{"compound": "CuS", "space_group": "P63/mmc", "method": "RPA@r2SCAN", "formation energy [eV per atom]": -0.17, "experiment": "CuS (covellite, P63/mmc): formation enthalpy = -0.275 eV/atom (298.15 K)"}